Simulation summary

CaCs2O6Pu in Fm-3m by r2SCAN+SOC => VB spin splitting 0.00 meV, valence-band spin-splitting constant 0.00 eV Å, spin splitting of the conduction band 0.00 meV, conduction-band spin-splitting constant α 0.00 eV Å
Br8Ga3K in C2/m by r2SCAN+SOC => VB spin splitting 0.00 meV, valence-band spin-splitting constant 0.00 eV Å, spin splitting of the conduction band 0.00 meV, conduction-band spin-splitting constant α 0.00 eV Å
gugiaite (BeCa2O7Si2) by r2SCAN+SOC => VB spin splitting 1 meV, spin splitting of the conduction band 0.00 meV
C12H12N4O7 in P21 by r2SCAN+SOC => VB spin splitting 0.00 meV, spin splitting of the conduction band 0.00 meV
Ag3As2Na2Rb in R-3m by r2SCAN+SOC => VB spin splitting 0.00 meV, valence-band spin-splitting constant 0.00 eV Å, spin splitting of the conduction band 0.00 meV, conduction-band spin-splitting constant α 0.00 eV Å
GaPSe4 in P222 by r2SCAN+SOC => VB spin splitting 0.00 meV, valence-band spin-splitting constant 0.06 eV Å, spin splitting of the conduction band 0.00 meV, conduction-band spin-splitting constant α 0.06 eV Å
C17H13BrClNO in P-1 by r2SCAN+SOC => VB spin splitting 0.00 meV, valence-band spin-splitting constant 0.00 eV Å, spin splitting of the conduction band 0.00 meV, conduction-band spin-splitting constant α 0.00 eV Å
ilmenite-type lithium metatantalate by r2SCAN+SOC => VB spin splitting 0.00 meV, valence-band spin-splitting constant 0.00 eV Å, spin splitting of the conduction band 0.00 meV, conduction-band spin-splitting constant α 0.00 eV Å